Computed values

With r2SCAN+rVV10, we obtain for Sn2OI2 [#72] an enthalpy of formation of -0.83 eV atom⁻¹. With r2SCAN, we obtain for FeMo2O4(SO4)2 [P-1] an enthalpy of formation of -1.68 eV atom⁻¹. With r2SCAN, we obtain for KOsO3 [#227] an enthalpy of formation of -1.42 eV atom⁻¹. With r2SCAN, we obtain for KInSn2 [#19] an enthalpy of formation of -0.28 eV atom⁻¹. With r2SCAN, we obtain for K3LiIrO4 [C2/m] an enthalpy of formation of -1.41 eV atom⁻¹. With r2SCAN+U, we obtain for LuFe2O4 [R-3m] an enthalpy of formation of -2.39 eV atom⁻¹. With r2SCAN, we obtain for BaFeCuAs2 [#14] an enthalpy of formation of -0.69 eV atom⁻¹. With r2SCAN, we obtain for WNiSi [#74] an enthalpy of formation of -0.39 eV atom⁻¹. Calculations on Rb2Ni3O4 [#166] with r2SCAN yield an enthalpy of formation of -1.25 eV atom⁻¹. With r2SCAN, we obtain for PbOsO3 [#227] an enthalpy of formation of -1.13 eV atom⁻¹. With PBE, we obtain for CrSeF [#87] an enthalpy of formation of -1.40 eV atom⁻¹. Calculations on K2Sr2Ir2O9 [#164] with r2SCAN yield an enthalpy of formation of -1.69 eV atom⁻¹.